Calculations on hexagonal SrZrRu6Si4 [P6/mmm] with revTPSS yield a density of states within about 0.4 eV of the Fermi energy of 0.836 states/eV per atom.
With SCAN, we obtain for ZrRuBi [P-62m] a density of states within about 0.2 eV of the Fermi energy of 0.611 states/eV per atom.
With PBEsol, we obtain for trigonal AuInO2 [P3m1] an atomic volume of 16.5 Å³/atom.
Calculations on tetragonal ordered Ge0.5Sn0.5O [P4mm] (P = 2 GPa) with r2SCAN+rVV10 (remark: without LO-TO splitting) yield a highest optical phonon frequency at Γ of 515 1/cm.
With optB88-vdW, we obtain for Li5AgO2S [P4/mmm] (+1.5% uniaxial strain along [100], other dimensions held) an E(ε) − E(0) of 0.898 meV/atom and a uniaxial stress (+ tensile, − compressive) of 1.404 GPa.
Calculations on tetragonal PbCdH4 [P4/mmm] (P = 6 GPa) with r2SCAN yield a density of states within about 0.2 eV of the Fermi energy of 0.072 states/eV per atom.
Calculations on rhombohedral Ta2NbVC3 [R3m] with MACE-MPA-0 (machine-learned potential) yield an atomic volume of 11.8 Å³/atom.
With MACE-MPA-0 (machine-learned potential), we obtain for CoGa4 [Im-3m] an atomic volume of 16.9 Å³/atom.